DFT results

Ca2Pt3O8 (C2/m, no. 12) was studied in r2SCAN, where its r2SCAN gap without SOC equals 1.74 eV.

Within r2SCAN, C26H34Br4Ru2 (P-1, no. 2) is found to have a r2SCAN gap without SOC of 2.31 eV.

AgInTeS (I212121, no. 24) was studied in r2SCAN, where its r2SCAN gap without SOC equals 0.75 eV.

Within r2SCAN, TlLuGeS3 (P21/m) is found to have a r2SCAN gap without SOC of 1.26 eV.